First-principles data

Task: estimate the r2SCAN+rVV10 result for TcMoBr7 (Cm, no. 8).
Answer: volume per atom 30.4 Å³ per atom

Q: What does r2SCAN give for RbTaB2O6 (R-3, no. 148)?
A: The formation enthalpy is -2.77 eV/atom.